First-principles data

In2Mn5C3 (R-3m) by DFT (PBE) -> magnetic moment per atom 0.0 μB per atom